Computed values

LaCaS2(110) (space group P4/mmm, #123), 11.5 Å thin film / HSE06 / theoretical bandgap 0.0 eV
AgZrMg(100) (space group P4/nmm, #129), 11.5 Å thin film / HSE06 / theoretical bandgap 0.0 eV
AuPd2Fe(110) (space group P4/mmm, #123), 3.9 Å thin film / HSE06 / theoretical bandgap 0.0 eV
PdCsO6I (space group P312, #149) / rev-vdW-DF2 / theoretical bandgap 1.7 eV
Cd5S4Se(11-20) (space group R-3m, #166), 3.8 Å thin film / HSE06 / theoretical bandgap 1.9 eV
Ga2Co(001) (space group Cmcm, #63), 22.4 Å thin film / HISS / theoretical bandgap 0.0 eV
SnY2C(11-20) (space group P6_3/mmc, #194), 7.2 Å thin film / EV93 / theoretical bandgap 0.0 eV
Ti2N2O (space group Cmc21) / HSE06 / theoretical bandgap 3.3 eV
HBiSe2O6 (space group Cmc21), sheet, 2 layers / HSE12 / theoretical bandgap 4.6 eV
Au5Sc(10-10) (space group P-62m, #189), 8.6 Å thin film / HSE06 / theoretical bandgap 0.0 eV
MgCd4Se2Te3 (space group R3m) / HSE06 / theoretical bandgap 1.2 eV
In3SbS6(010) (space group P2_1/m, #11), 3.8 Å thin film / PBEsol / theoretical bandgap 1.8 eV
VNbTi4Si4 (space group P4/m, #83) / LDA / theoretical bandgap 0.0 eV
PtRh2 (space group I4/mmm, #139) / v2-sregTM / theoretical bandgap 0.0 eV
NiPt3(11-20) (space group R-3m, #166), 4.1 Å thin film / HSE03 / theoretical bandgap 0.0 eV
WGe2, (101) film, about 12 Å thick, with Si for the outermost Ge / PBEsol / theoretical bandgap 0.0 eV
Ga2Ag3(0001) (space group R-3, #148), 10.7 Å thin film / LDA / theoretical bandgap 0.0 eV
Sn4PSe3(100) (space group I4/mmm, #139), 8.7 Å thin film / HISS / theoretical bandgap 0.0 eV
Cd2Cu9Ca (space group P4/mbm, #127) / HISS / theoretical bandgap 0.0 eV
Sr5Sn2, (001) film, about 8 Å thick, with In for the outermost Sn / HSEsol / theoretical bandgap 0.0 eV
Al2InSc2N5 (space group Imm2, #44) / HSE06 / theoretical bandgap 2.6 eV
ZnNi2La2(100) (space group Immm, #71), 8.6 Å thin film / HSE06 / theoretical bandgap 0.0 eV
CuAg2FrTe2 (space group C2/m, #12) / DSH / theoretical bandgap 3.3 eV
YbBr2 (space group Pnnm), (001) surface, 10.6 Å film / sX-LDA (remark: 4f levels left out) / theoretical bandgap 4.9 eV